| Crystal | Space group | System | Method | Thermopower at 900 K for a doping level of 1e+18 cm⁻³ [μV K⁻¹] | Thermopower at 900 K for a doping level of 1e+19 cm⁻³ [μV K⁻¹] | Thermopower at 900 K for a doping level of 1e+20 cm⁻³ [μV K⁻¹] | Thermopower at 900 K for a doping level of 1e+21 cm⁻³ [μV K⁻¹] |
|---|---|---|---|---|---|---|---|
| K2Cu2GeS4 | P2/c | electrons | r2SCAN with spin–orbit coupling | -632 | -435 | -251 | -112 |